Simulation summary

[r²SCAN] orthorhombic CoY (Cmcm, orthorhombic), -3% uniaxial strain along [100]: maximum distance from Y to its first-shell neighbors = 3.160 angstrom, average transverse strain = 1.223 %
[r²SCAN] tetragonal Zn6Sr (P4/mmm, tetragonal): calculated VBM–CBM gap = 0.00 eV
[HSE] monoclinic FeVTa4 (C2/m, monoclinic): calculated VBM–CBM gap = 0.00 eV
[HSE] Al9Y3N2 (P-3m1): volume = 18.5 A^3/atom
[HLE16] gittinsite (ZrCaSi2O7) (remark: doubtful): harmonic mean of the directional hole effective masses = 3.656 mₑ
[DFT-LDA] Ta2Nb4FeIr (Pm), on the lattice of Ta2V4FeIr: average DOS within approximately ±0.2 eV of the Fermi level = 0.713 states/eV per atom
[r²SCAN] orthorhombic Sn2CaBaO6 (Amm2, orthorhombic) (remark: doubtful): harmonic mean of the directional hole effective masses = 1.351 mₑ
[GGA-PBEsol] trigonal PtNi3CoGe (P3m1, trigonal), on the lattice of CoNi3SiGe: mean NN distance = 2.333 angstrom, average nearest-neighbor distance at the 11-coordinate Pt site = 2.550 angstrom